{"formula": "ordered In0.0625Ga1.9375O3", "sg": "R3", "xc": "B3LYP", "volume per atom [Å^3/atom]": 10.0}
{"formula": "MnPdO4 (11-1) surface", "sg": "P21/c", "xc": "the study of adsorption in HSE06 (starting from r2SCAN's structures)", "NH3 adsorption energy (HSE06) [eV]": -1.95}
{"formula": "ordered Cs0.5Na2.5Bi", "sg": "P3m1", "xc": "r2SCAN+rVV10, for its lowest face", "surface energy [J m-2]": 0.15}
{"formula": "ScZr2Co (221) surface", "sg": "Pnma", "case": "non-spin-polarized", "xc": "DFT-r2SCAN", "work function φ [eV]": 3.55}